Computed values

## tetragonal CaCo$_2$P$_2$ (I4/mmm, no. 139), neutral P-on-Co antisite defect, 25-atom host supercell
r²SCAN results
mean outward shift of the defect site's first shell of neighbours: 0.176 Å
largest shift of a host atom: 0.176 Å

## monoclinic Bi$_2$As$_2$SeTe$_5$ (P2/m, no. 10)
PET-OMAD-S+D3(BJ) (machine-learned potential) results
shear modulus (Hill average): 21.26 GPa
Young's modulus (Hill average): 55.34 GPa
highest zone-centre vibration of the computed cell: 176.9 cm⁻¹
Poisson's ratio (Hill average): 0.302